Calculated properties

| Crystal | Space group | Case | Theory | Result |
|---|---|---|---|---|
| Ir$_2$Ni | P-3m1 | +2% uniaxial strain along [11-20] | MACE-MPA-0 (machine-learned potential) | total energy per atom referenced to zero strain 7.135 meV per atom; uniaxial tensile stress (negative in compression) 8.190 GPa |
| tetragonal La₃AuN₃ | P4/mmm, tetragonal | - | vdW-DF | formation energy per atom -1.38 eV/atom |
| Sr$_2$ScIn$_3$O$_8$ | Cm | - | r²SCAN+D3(BJ)-ATM | CBM effective mass 0.36 m0 |
| TiGaN2 | R3m | - | PET-OMat-S (machine-learned potential) | modulus of rigidity (Hill average) 77.61 GPa; E$_{VRH}$ 203.3 GPa; elastic modulus C$_{11}$ 308.0 GPa; elastic modulus C$_{12}$ 117.8 GPa; elastic modulus C$_{13}$ 105.5 GPa; elastic modulus C$_{33}$ 327.6 GPa |